Computed values

According to r2SCAN on HSE06 geometries, Ca on Hf's site next to interstitial Cu in monoclinic HfO2 (P21/c) (charge +2, spin 1/2, about C1 symmetry, nucleus: O with 3 Hf at 2.12 to 2.16 Å and 1 O at 2.30 Å, 2.3 Å from the atom with the most spin) (remark: in a test radical the isotropic part was over 25% off the all-electron value) has an isotropic ¹⁷O hyperfine coupling a of -76.2 MHz and an axial ¹⁷O hyperfine coupling b (A∥ = a + 2b) of -66.8 MHz.